Q: What does r²SCAN give for B1 Ca2 Li2 N3 (P63/mmc, hexagonal)?
A: The net spin moment is 0.00 μB/atom.